First-principles data

formula	symmetry	theory	result
CoRhTe4	P2/m	r²SCAN+rVV10	reflectance (450 nm) 54 %; reflectance (550 nm) 55 %; reflectance (633 nm) 51 %; reflectance (650 nm) 51 %
Ba2Au3ZnSb4	P-4m2	r²SCAN+rVV10	mean Bader basin volume (Ba) 27.1 Å³; mean Bader basin volume (Au) 26.4 Å³; mean Bader basin volume (Zn) 18.1 Å³; mean Bader basin volume (Sb) 27.9 Å³
MnRh2O6	P42/mnm	r²SCAN+U	sunlight absorbed by an opaque piece 65 %; daylight through a 10 nm film 45 %; width of hyperbolic range 0.00 eV; mean interband ε2 from 800 to 2500 nm 12
La5Ga2	Ibam	r2SCAN meta-GGA	interband ε2 (0.5 eV) 91; interband ε2 (0.75 eV) 56; interband ε2 (1 eV) 46; interband ε2 (1.25 eV) 37; interband ε2 (1.5 eV) 33; interband ε2 (2 eV) 26